monoclinic ordered Hf₀.₅Ti₀.₅S₂ [P2/m], under +0.75% shear between [010] and [001] by PBE+D3(BJ) → mean distance to the nearest neighbour 2.447 Å, shortest distance from S to its first shell of neighbours 2.433 Å, longest distance from S to its first shell of neighbours 2.518 Å
VWS2Se2, sheet, on the lattice of NbWS2Se2 by PBEsol → mean distance to the nearest neighbour 2.405 Å, height between the outermost atoms 3.147 Å, mean distance from the V site to its 6 nearest neighbours 2.438 Å
CsMgI3 [P63/mmc], on the lattice of CsMnI3 by r²SCAN → mean distance to the nearest neighbour 3.162 Å, mean distance from the Mg site to its 6 nearest neighbours 2.917 Å
cubic yttrium monoarsenide [Fm3̄m], with the lattice vectors of YSb by PBE → mean distance to the nearest neighbour 3.097 Å, mean distance from the As site to its 6 nearest neighbours 3.097 Å
indium(II) sulfide, 2D sheet, under an in-plane biaxial strain of +2.4% by PBEsol → mean distance to the nearest neighbour 2.536 Å, height between the outermost atoms 5.053 Å, shortest distance from S to its first shell of neighbours 2.536 Å, longest distance from S to its first shell of neighbours 2.536 Å
HfZrC2 [R-3m], +1.12% shear strain between [1-100] and [11-20] by PBEsol → mean distance to the nearest neighbour 2.306 Å, shortest distance from C to its first shell of neighbours 2.300 Å, longest distance from C to its first shell of neighbours 2.338 Å
monoclinic ordered Sn₀.₅Si₀.₅O₂ [P2₁], under +3.6% shear between [100] and [010] by PBEsol → mean distance to the nearest neighbour 1.745 Å, shortest distance from Sn to its first shell of neighbours 1.937 Å, longest distance from Sn to its first shell of neighbours 2.183 Å
trigonal Al₂TiScO₆ [P3̄m1], with the lattice vectors of ScYAl₂O₆ by PBEsol → mean distance to the nearest neighbour 1.945 Å, mean distance from the Ti site to its 6 nearest neighbours 2.150 Å